Calculated properties

- RuMo2Si6 (P-3m1): LDA (remark: doubtful: it includes the strain energy of another functional's geometry) energy of formation -0.16 eV/atom
- ordered Cu3Sn0.5Ge0.5 (Pmm2): r2SCAN energy of formation 0.03 eV/atom
- ordered Sn1.5Si1.5C2 (P1): r²SCAN+rVV10 (remark: doubtful: it includes the strain energy of another functional's geometry) energy of formation 0.62 eV/atom
- half-Heusler PbNiHf: LAK energy of formation -0.21 eV/atom
- ordered Sc0.25In0.25Al0.25Ga0.25N (P2/m): PBE (remark: doubtful: it includes the strain energy of another functional's geometry) energy of formation -0.60 eV/atom
- AuCrTe2 (P-3m1): PET-OMat-S (machine-learned potential) energy of formation -0.05 eV/atom
- ordered PbZr0.5Ti0.5O3 (P4/mmm), started as Cmmm: PBEsol (remark: doubtful: it includes the strain energy of another functional's geometry) energy of formation -2.41 eV/atom
- ScVAs2Cl2 (Pm): PBE+D3(BJ) energy of formation -0.87 eV/atom
- AgCuB2C2 (P-3m1): PET-OMat-S (machine-learned potential) (remark: doubtful: it relaxed to a cell whose proportions differ from the given one's by over 8%) energy of formation 0.26 eV/atom
- Cr2Sr3O5Br2 (I4/mmm): PBEsol energy of formation -2.39 eV/atom
- Ta2O5 (tantala) (Cmmm), started as Cmmm: PBE (remark: doubtful: it includes the strain energy of another functional's geometry) energy of formation -2.79 eV/atom; vs expt.: Ta2O5 (β): formation enthalpy -489 kcal/mol (powder, 298.15 K, combustion bomb calorimetry)
- lanthanum scandium aluminum oxide LaScAl2O6 (P-3m1): PBE energy of formation -3.11 eV/atom